DFT results

[DFT-PBEsol] HC₂N₃ in Cmc2₁, neutral native N interstitial (Nᵢ), 48-atom cell (remark: doubtful): calculated largest energy gap near the Fermi level = 2.071 eV
[hybrid DFT (HSE06)] CaZrNi₂Sb₂(112̄0) surface in R3m, 4.3 Å film: valence band maximum below the vacuum level = 3.79 eV
[hybrid DFT (HSE06)] CsClF₆(112̄0) surface in R3̄m, 14.3 Å film: valence band maximum below the vacuum level = 8.56 eV
[MACE-MPA-0 (machine-learned potential)] Gd₄PdGa₁₂ in Im3̄m, Si-on-Ga substitution (Si_Ga) (9-fold site), 1 in 24: ΔE_sub = 0.25 eV
[hybrid DFT (HSE06)] ordered In₀.₄Al₀.₆P₀.₆As₀.₄(010) surface in Imm2, 8.1 Å film: calculated minimum direct energy gap = 2.054 eV
[DFT-PBEsol] LaHfNbN₃ in P2₁/m: calculated band gap = 0.00 eV
[DFT (r2SCAN)] Li₃Al₂GaO₆ in Cm: mean interatomic distance between aluminum and its 4 nearest neighbouring atoms = 1.802 Å, mean interatomic distance between gallium and its 4 nearest neighbouring atoms = 1.900 Å
[PET-OMat-S (machine-learned potential)] RhNi3Al4 in P4/mmm, (110) surface, 10.2 Å film: surface energy γ = 1.58 J/m2
[vdW-DF3-opt2] B2 ruthenium monoaluminide in Pm3̄m, Hf-on-Al substitution (Hf_Al), 1 in 16: ΔE_sub = -0.43 eV
[DD-RSH-CAM] Cd₂Zn₄S₃Se₃ in Pmm2: calculated largest energy gap near the Fermi level = 2.619 eV, calculated E_LUMO − E_HOMO = 2.619 eV
[DFT (LDA)] InO (indium(II) oxide) in I4/mmm, Pb-on-In substitution (Pb_In), 10% Pb: calculated largest energy gap near the Fermi level = 0.776 eV, calculated E_LUMO − E_HOMO = 0.000 eV
[DFT (r2SCAN)] HfRuPdGa in I-4m2: ΔHf = -0.69 eV per atom
[DFT-PBEsol] CuNi₃O₄ in Fmmm: ΔHf = -0.82 eV per atom
[DD-RSH-CAM] In3PAs2 in P21, neutral As vacancy (site 2 of 2), 24-atom cell (remark: doubtful): M_tot per cell = 0.000 Bohr magnetons, largest on-site spin moment = 0.000 Bohr magnetons
[SevenNet-0 (machine-learned potential)] Sc₄In₃N₇ in R3, C-on-N substitution (C_N) (site 2 of 3), 1 in 14: ΔE_sub = 2.27 eV
[HISS+SOC] LuNbO₄ (lutetium orthoniobate) in C2/m, (001) facet, 13.5 Å film: calculated band gap = 5.54 eV
[hybrid DFT (HSE06)] V₃Mo₄(100) surface in I4/mmm, 7.6 Å film: density of states within about 0.2 eV of the Fermi energy = 0.638 states/eV per atom
[r²SCAN+rVV10] Sc₃SiC in Pm3̄m, Sn-on-Si substitution (Sn_Si), 1 in 7 (remark: doubtful: it includes the strain energy of another functional's geometry): ΔE_sub = -0.61 eV
[r²SCAN+rVV10] V₄W₃Mn in P4/mmm, neutral missing W atom (Va_W) (8-fold site), 32-atom cell, from the pure elements: energy of formation = 3.95 eV
[rigid-ion Morse (force field)] Mg₅ZnO₆(110) surface in P4̄m2, 7.9 Å film: surface energy γ = 0.85 J/m2
[DFT-PBEsol] YCoSi in P4/nmm, (100) surface, 7.8 Å film: density of states within about 0.2 eV of the Fermi energy = 0.617 states/eV per atom
[DFT-PBEsol] Fe4Pt3Ni2 in C2/m: calculated band gap = 0.00 eV
[DFT (r2SCAN)] Ca3PdIn3Sn2 in P-62m, (10-10) surface, 6.5 Å film: average nearest-neighbor distance ⟨dNN⟩ = 2.969 Å, film thickness (nucleus to nucleus) = 5.136 Å, minimum interatomic distance = 2.910 Å
[DFT-PBEsol] ordered Mg₀.₂Cd₀.₈Se(010) surface in Cm, 6.4 Å film: valence band maximum below the vacuum level = 5.72 eV
[DFT-PBEsol] SrScSb in P4/nmm, Hf-on-Sc substitution (Hf_Sc), 1 in 8: ΔE_sub = 0.67 eV
[DFT-PBEsol] IrPt₄Ni₇ in P3̄m1, Co-on-Ni substitution (Co_Ni) (site 1 of 4), 14.3% Co: density of states within about 0.4 eV of the Fermi energy = 1.424 states/eV per atom, spin polarisation near the Fermi level = -41.99 %, M_tot per cell = 6.027 Bohr magnetons, largest on-site spin moment = 1.892 Bohr magnetons
[DFT-PBEsol] Nb₂CN(112̄0) surface in P3m1, 4.6 Å film: density of states within about 0.2 eV of the Fermi energy = 0.515 states/eV per atom
[DFT (r2SCAN)] TiSbSe₄, neutral missing Se atom (v_Se) (next to 1 Sb and 2 Ti) in a sheet, 36-atom cell: density of states within about 0.4 eV of the Fermi energy = 0.279 states/eV per atom
[HSE03] Ti₂Au(001) surface in I4/mmm, 22.3 Å film: work function Φ = 4.18 eV
[BEEF-vdW] MnPt₇Ge₂Bi₂ in I4/mmm, neutral Mn on the Ge site (Mn_Ge), 24-atom cell, from the pure elements (remark: doubtful: it includes the strain energy of another functional's geometry): energy of formation = 1.60 eV
[hybrid DFT (HSE06)] TiCuAl in Amm2, Ag-on-Cu substitution (Ag_Cu) (site 2 of 3), 1 in 12 (remark: doubtful: it includes the strain energy of another functional's geometry): ΔE_sub = 0.70 eV
[hybrid DFT (HSE06)] CaAgAsO₄ in I4̄: calculated minimum direct energy gap = 3.622 eV